crystal	symmetry	system	theory	result
MnNi3Ge2	P63/mmc	-	r2SCAN	atomic volume 12 Å³ per atom
Ti2WGa	P4/mmm	(110) surface plane	r2SCAN	vacuum work function 4.7 eV